Within r2SCAN, a freestanding sheet of ordered SnSe₀.₅Te₀.₅ (+2.4% biaxial strain in its plane) is found to have a VBM depth below vacuum of 4.5 eV. Within PBEsol, a sheet of ZnBr2 is found to have a VBM depth below vacuum of 6.9 eV. Within optB88-vdW, a sheet of WMoS3Te (+1.6% biaxial strain in its plane) (remark: doubtful) is found to have a VBM depth below vacuum of 6.0 eV. A freestanding sheet of GaB₃N₂P₂ (+2% uniaxial strain in its plane, at right angles to a shortest lattice vector, other dimensions held) was studied in PBEsol (remark: doubtful), where its VBM depth below vacuum equals 5.1 eV. Within vdW-DF-C09, a freestanding sheet of indium monoselenide (InSe) (+1.6% uniaxial strain along a shortest lattice vector, other dimensions held) is found to have a VBM depth below vacuum of 5.8 eV. A freestanding sheet of BiSbTe₃ (+4% uniaxial strain along a shortest lattice vector) was studied in LDA, where its VBM depth below vacuum equals 5.4 eV. A freestanding sheet of ordered GeSe₀.₅Te₀.₅ (+3% uniaxial strain along a shortest lattice vector, other dimensions held) was studied in HSE06 (remark: doubtful), where its VBM depth below vacuum equals 4.6 eV. A sheet of SnZnSe2 (+2.4% biaxial strain in its plane) was studied in PBEsol+D3(BJ) (remark: doubtful), where its VBM depth below vacuum equals 5.3 eV. A sheet of WMoO6 (+1.6% biaxial strain in its plane) was studied in PBEsol (remark: doubtful), where its VBM depth below vacuum equals 8.3 eV. A freestanding sheet of caesium oxide (Cs₂O) was studied in optB88-vdW, where its VBM depth below vacuum equals 1.5 eV. Within HSE06, a freestanding sheet of NpSO₅ (+1.2% biaxial strain in its plane) is found to have a VBM depth below vacuum of 8.4 eV. Within LDA, a sheet of SnGeS3 (+1% biaxial strain in its plane) is found to have a VBM depth below vacuum of 5.8 eV. A freestanding sheet of SnInSbTe₄ was studied in r2SCAN (remark: doubtful), where its VBM depth below vacuum equals 5.3 eV. A freestanding sheet of USbAsO₆ (+1% biaxial strain in its plane) was studied in MGGAC (remark: doubtful), where its VBM depth below vacuum equals 7.0 eV. A sheet of BiOI (+2.25% biaxial strain in its plane) was studied in r2SCAN, where its VBM depth below vacuum equals 6.8 eV. A freestanding sheet of ZrSnS₂Se₂ was studied in r2SCAN (remark: doubtful), where its VBM depth below vacuum equals 6.4 eV. Within LDA, a freestanding sheet of Tl₃Ga₃Se₄Te₂ (remark: doubtful) is found to have a VBM depth below vacuum of 5.3 eV. Within LDA, a sheet of ZnCl2 is found to have a VBM depth below vacuum of 7.8 eV. Within LDA, a sheet of CdSn5O6 (-1.6% biaxial strain in its plane) (remark: doubtful) is found to have a VBM depth below vacuum of 5.1 eV. A freestanding sheet of C₃NH₅Cl was studied in mBEEF, where its VBM depth below vacuum equals 7.3 eV. A freestanding sheet of AlB₃N₂P₂ was studied in PBEsol, where its VBM depth below vacuum equals 5.3 eV. Within PBEsol+D3, a sheet of Sn3S4Se2 (+0.75% biaxial strain in its plane) is found to have a VBM depth below vacuum of 6.2 eV. A freestanding sheet of aluminum monoselenide (AlSe) was studied in HSE06@PBE, where its VBM depth below vacuum equals 6.3 eV. A freestanding sheet of ordered PbSe₀.₅Te₀.₅ was studied in r2SCAN (remark: doubtful), where its VBM depth below vacuum equals 4.6 eV. A freestanding sheet of SnInBiTe₄ was studied in LDA (remark: doubtful), where its VBM depth below vacuum equals 5.3 eV. A freestanding sheet of ordered GeS₀.₅Se₁.₅ was studied in rSCAN (remark: doubtful), where its VBM depth below vacuum equals 6.1 eV. Within SOGGA, a freestanding sheet of NpSeO₅ is found to have a VBM depth below vacuum of 5.4 eV. Within PBEsol, a freestanding sheet of tungsten disulfide (WS₂) (-1% biaxial strain in its plane) is found to have a VBM depth below vacuum of 5.7 eV. A freestanding sheet of americium oxybromide (AmOBr) was studied in rev-vdW-DF2+U+SOC, where its VBM depth below vacuum equals 6.3 eV. A freestanding sheet of PbFI (+2% uniaxial strain in its plane, at right angles to a shortest lattice vector) was studied in r2SCAN, where its VBM depth below vacuum equals 6.8 eV. Within HSEsol, a freestanding sheet of ordered W₀.₅Mo₀.₅S₂ is found to have a VBM depth below vacuum of 6.3 eV. Within r2SCAN, a freestanding sheet of ordered AlTe₀.₅Se₀.₅ (remark: doubtful) is found to have a VBM depth below vacuum of 5.7 eV.